Computed values

- gaseous NbEtF4⁺, doublet, cation of: ethyltetrafluoroniobium: ωB97X-D3(BJ) center–ligand internuclear distance R(Nb–C) 2.564 angstrom, center–ligand internuclear distance R(Nb–F) 1.804 angstrom, C-Nb-F bond angle (min.) 80 deg, largest angle subtended at Nb by C and F 180 deg, smallest ∠(F–Nb–F) 100 deg, max. bond angle F-Nb-F 117 deg
- the transition state of the gas-phase ligand exchange Nb(CH3)3Cl2 + SiH2Cl2 → Nb(CH3)2Cl3 + SiH2ClCH3, singlet path: ωB97X-D3(BJ) Nb-C distance (breaking bond) 2.19 angstrom, MBO of the breaking Nb–C bond 0.86, Si-Cl distance (breaking bond) 2.21 angstrom, MBO of the breaking Si–Cl bond 0.80, r_Nb–Cl (forming bond) 2.74 angstrom, Mayer bond index for the forming Nb-Cl bond 0.40